Crystal; Symmetry; Theory; Remark; Mixing energy relative to Nb4Mo3Pt and Ta4Mo3Pt in the Pmmm structure [meV/atom]
Mo3NbPtTa3; Pmmm; DFT (LDA); doubtful: it includes the strain energy of another functional's geometry; 2.493
Mo3Nb3PtTa; Pmmm; DFT (LDA); doubtful: it includes the strain energy of another functional's geometry; -1.831